First-principles data

Formula	Space group	Functional	Result
Y3PTe2	C2/m	r2SCAN+rVV10	PDOS(EF) of yttrium 4d orbitals per eV per atom of Y 0.72; PDOS(EF) of phosphorus 3p orbitals per eV per atom of P 0.045; PDOS(EF) of tellurium 5s orbitals per eV per atom of Te 0.004; PDOS(EF) of tellurium 5p orbitals per eV per atom of Te 0.075
Ti5Pd4Cu	Pmmm	r²SCAN	PDOS(EF) of titanium 3d orbitals per eV per atom of Ti 1.11; PDOS(EF) of palladium 4d orbitals per eV per atom of Pd 0.25; PDOS(EF) of copper 3d orbitals per eV per atom of Cu 0.16
BaMg2AgSi	I4mm	r²SCAN	PDOS(EF) of barium 5d orbitals per eV per atom of Ba 0.67; PDOS(EF) of silver 4d orbitals per eV per atom of Ag 0.031; PDOS(EF) of silicon 3p orbitals per eV per atom of Si 0.46
Sr3CrTa2O9	P-3m1	r2SCAN+U	PDOS(EF) of strontium 4d orbitals per eV per atom of Sr 0.029; PDOS(EF) of chromium 3d orbitals per eV per atom of Cr 0.29; PDOS(EF) of tantalum 5d orbitals per eV per atom of Ta 0.59; PDOS(EF) of oxygen 2p orbitals per eV per atom of O 0.027
PdAu6	P4/mmm	r²SCAN	PDOS(EF) of palladium 4d orbitals per eV per atom of Pd 0.29; PDOS(EF) of gold 5d orbitals per eV per atom of Au 0.081
Sc6MnNi5	Pmma	r²SCAN	PDOS(EF) of scandium 3d orbitals per eV per atom of Sc 0.54; PDOS(EF) of manganese 3d orbitals per eV per atom of Mn 0.42; PDOS(EF) of nickel 3d orbitals per eV per atom of Ni 0.41
MoFeNi	C2/m	r²SCAN	PDOS(EF) of molybdenum 4d orbitals per eV per atom of Mo 0.64; PDOS(EF) of iron 3d orbitals per eV per atom of Fe 0.79; PDOS(EF) of nickel 3d orbitals per eV per atom of Ni 0.47
hexagonal ε-niobium(III) nitride	-	r²SCAN	PDOS(EF) of niobium 4d orbitals per eV per atom of Nb 0.20; PDOS(EF) of nitrogen 2p orbitals per eV per atom of N 0.042
Y2CuGa	Fm-3m	r²SCAN	PDOS(EF) of yttrium 4d orbitals per eV per atom of Y 0.88; PDOS(EF) of copper 3d orbitals per eV per atom of Cu 0.11; PDOS(EF) of gallium 4s orbitals per eV per atom of Ga 0.034; PDOS(EF) of gallium 4p orbitals per eV per atom of Ga 0.14
Mg2Rh5SiP2	P4/mbm	r²SCAN	PDOS(EF) of rhodium 4d orbitals per eV per atom of Rh 0.34; PDOS(EF) of silicon 3p orbitals per eV per atom of Si 0.26; PDOS(EF) of phosphorus 3p orbitals per eV per atom of P 0.22
LaRhIn	P-62m	r²SCAN	PDOS(EF) of lanthanum 5d orbitals per eV per atom of La 0.74; PDOS(EF) of lanthanum 4f orbitals per eV per atom of La 0.10; PDOS(EF) of rhodium 4d orbitals per eV per atom of Rh 0.51; PDOS(EF) of indium 5s orbitals per eV per atom of In 0.044; PDOS(EF) of indium 5p orbitals per eV per atom of In 0.72
TiRh2P12	C2/c	r²SCAN	PDOS(EF) of titanium 3d orbitals per eV per atom of Ti 0.59; PDOS(EF) of rhodium 4d orbitals per eV per atom of Rh 0.11; PDOS(EF) of phosphorus 3p orbitals per eV per atom of P 0.081
CaLaRh4Ge4	P4/mmm	r²SCAN	PDOS(EF) of calcium 3d orbitals per eV per atom of Ca 0.30; PDOS(EF) of lanthanum 5d orbitals per eV per atom of La 1.05; PDOS(EF) of lanthanum 4f orbitals per eV per atom of La 0.063; PDOS(EF) of rhodium 4d orbitals per eV per atom of Rh 0.41; PDOS(EF) of germanium 4s orbitals per eV per atom of Ge 0.027; PDOS(EF) of germanium 4p orbitals per eV per atom of Ge 0.25
TiIn2	Cmmm	r²SCAN	PDOS(EF) of titanium 3d orbitals per eV per atom of Ti 1.00; PDOS(EF) of indium 5s orbitals per eV per atom of In 0.034; PDOS(EF) of indium 5p orbitals per eV per atom of In 0.12
Sc6Au5	Immm	r²SCAN	PDOS(EF) of scandium 3d orbitals per eV per atom of Sc 0.88; PDOS(EF) of gold 5d orbitals per eV per atom of Au 0.10
Zr4Au3	I4/mmm	r²SCAN	PDOS(EF) of zirconium 4d orbitals per eV per atom of Zr 0.51; PDOS(EF) of gold 5d orbitals per eV per atom of Au 0.053
SrCe3S6	P21/m	r2SCAN+rVV10	PDOS(EF) of strontium 4d orbitals per eV per atom of Sr 0.007; PDOS(EF) of cerium 5d orbitals per eV per atom of Ce 0.018; PDOS(EF) of cerium 4f orbitals per eV per atom of Ce 3.50; PDOS(EF) of sulfur 3p orbitals per eV per atom of S 0.020
La2PdPtAl2	Pmc21	r²SCAN	PDOS(EF) of lanthanum 5d orbitals per eV per atom of La 0.54; PDOS(EF) of lanthanum 4f orbitals per eV per atom of La 0.063; PDOS(EF) of palladium 4d orbitals per eV per atom of Pd 0.085; PDOS(EF) of platinum 5d orbitals per eV per atom of Pt 0.12; PDOS(EF) of aluminum 3p orbitals per eV per atom of Al 0.29
NiPt3Zn4	I4/mmm	r²SCAN	PDOS(EF) of nickel 3d orbitals per eV per atom of Ni 0.37; PDOS(EF) of platinum 5d orbitals per eV per atom of Pt 0.16; PDOS(EF) of zinc 3d orbitals per eV per atom of Zn 0.008
Sr6Au3P	P21/c	r²SCAN	PDOS(EF) of strontium 4d orbitals per eV per atom of Sr 0.51; PDOS(EF) of gold 5d orbitals per eV per atom of Au 0.021; PDOS(EF) of phosphorus 3p orbitals per eV per atom of P 0.33
Ca2PdAu6	P-3m1	r²SCAN	PDOS(EF) of calcium 3d orbitals per eV per atom of Ca 0.21; PDOS(EF) of palladium 4d orbitals per eV per atom of Pd 0.22; PDOS(EF) of gold 5d orbitals per eV per atom of Au 0.059
ScRuAl	Imma	r²SCAN	PDOS(EF) of scandium 3d orbitals per eV per atom of Sc 0.47; PDOS(EF) of ruthenium 4d orbitals per eV per atom of Ru 0.59; PDOS(EF) of aluminum 3p orbitals per eV per atom of Al 0.26
Mg3Zr2Pt2	R-3m	r²SCAN	PDOS(EF) of zirconium 4d orbitals per eV per atom of Zr 0.88; PDOS(EF) of platinum 5d orbitals per eV per atom of Pt 0.10
Ca2Ir4Ge3As	P-4m2	r²SCAN	PDOS(EF) of calcium 3d orbitals per eV per atom of Ca 0.33; PDOS(EF) of iridium 5d orbitals per eV per atom of Ir 0.41; PDOS(EF) of germanium 4s orbitals per eV per atom of Ge 0.046; PDOS(EF) of germanium 4p orbitals per eV per atom of Ge 0.27; PDOS(EF) of arsenic 4s orbitals per eV per atom of As 0.032; PDOS(EF) of arsenic 4p orbitals per eV per atom of As 0.46
Co5RuAl6	Cmmm	r²SCAN	PDOS(EF) of cobalt 3d orbitals per eV per atom of Co 0.32; PDOS(EF) of ruthenium 4d orbitals per eV per atom of Ru 0.21; PDOS(EF) of aluminum 3p orbitals per eV per atom of Al 0.082
CsCuAm2Se4	Cmcm	r2SCAN+rVV10	PDOS(EF) of copper 3d orbitals per eV per atom of Cu 0.30; PDOS(EF) of americium 6d orbitals per eV per atom of Am 0.093; PDOS(EF) of americium 5f orbitals per eV per atom of Am 1.56; PDOS(EF) of selenium 4p orbitals per eV per atom of Se 0.31
PdPtCuAl	Pmmm	r²SCAN	PDOS(EF) of palladium 4d orbitals per eV per atom of Pd 0.088; PDOS(EF) of platinum 5d orbitals per eV per atom of Pt 0.11; PDOS(EF) of copper 3d orbitals per eV per atom of Cu 0.067; PDOS(EF) of aluminum 3p orbitals per eV per atom of Al 0.17
Sc5NiGa2	Pbam	r²SCAN	PDOS(EF) of scandium 3d orbitals per eV per atom of Sc 0.76; PDOS(EF) of nickel 3d orbitals per eV per atom of Ni 0.44; PDOS(EF) of gallium 4s orbitals per eV per atom of Ga 0.013; PDOS(EF) of gallium 4p orbitals per eV per atom of Ga 0.32
Ca4IrIn	C2/c	r²SCAN	PDOS(EF) of calcium 3d orbitals per eV per atom of Ca 0.25; PDOS(EF) of iridium 5d orbitals per eV per atom of Ir 0.16; PDOS(EF) of indium 5s orbitals per eV per atom of In 0.020; PDOS(EF) of indium 5p orbitals per eV per atom of In 0.57
CuZn2Ga	Cmcm	r²SCAN	PDOS(EF) of copper 3d orbitals per eV per atom of Cu 0.12; PDOS(EF) of zinc 3d orbitals per eV per atom of Zn 0.010; PDOS(EF) of gallium 4s orbitals per eV per atom of Ga 0.13; PDOS(EF) of gallium 4p orbitals per eV per atom of Ga 0.36
SrRh3C	Pm-3m	r²SCAN	PDOS(EF) of strontium 4d orbitals per eV per atom of Sr 0.11; PDOS(EF) of rhodium 4d orbitals per eV per atom of Rh 0.94; PDOS(EF) of carbon 2p orbitals per eV per atom of C 0.042
La5Mg2In	I4/mmm	r²SCAN	PDOS(EF) of lanthanum 5d orbitals per eV per atom of La 1.40; PDOS(EF) of lanthanum 4f orbitals per eV per atom of La 0.13; PDOS(EF) of indium 5s orbitals per eV per atom of In 0.018; PDOS(EF) of indium 5p orbitals per eV per atom of In 0.69